DFT results

Task: estimate the HSE06 on r2SCAN geometries result for an O atom (bonded to 1 In, 1 Ga and 1 Zn; 3.49 Å from the defect) at an O vacancy holding one H (charge +1; as H on metal; the missing O was bonded to 1 Ga and 2 Zn; nearest metals Zn at 1.8 Å, Zn at 2.6 Å, Ga at 3.5 Å, Zn at 3.6 Å and Zn at 3.6 Å) in a-InGaZnO4 (remark: such values missed their lab check; a learned potential made the glass; includes a lasting rearrangement of the glass).
Answer: ¹⁷O C_Q 5.28 MHz